Calculated properties

[r²SCAN+rVV10] SnSi3(101) surface (space group P-4m2, no. 115) (remark: may be polar): E_surf = 1.24 J m-2
[r²SCAN+rVV10] SiSe (space group C2/m, no. 12): E_form = -0.28 eV/atom